First-principles data

Calculations on cubic Cr6AlGe in Pm-3 with r2SCAN meta-GGA yield a R at λ = 450 nm of 53 %, a R at λ = 550 nm of 52 %, a R at λ = 633 nm of 54 % and a R at λ = 650 nm of 53 %.
Calculations on tetragonal CaCo2B2 in I4/mmm with r2SCAN meta-GGA yield a R at λ = 450 nm of 27 %, a R at λ = 550 nm of 40 %, a R at λ = 633 nm of 44 % and a R at λ = 650 nm of 44 %.
Calculations on tetragonal Mg3Cu2 in P4/mbm with r2SCAN meta-GGA yield a R at λ = 450 nm of 84 %, a R at λ = 550 nm of 86 %, a R at λ = 633 nm of 87 % and a R at λ = 650 nm of 87 %.
With r2SCAN meta-GGA, we obtain for tetragonal Y5Ru4In in P4/mmm a R at λ = 450 nm of 41 %, a R at λ = 550 nm of 44 %, a R at λ = 633 nm of 51 % and a R at λ = 650 nm of 52 %.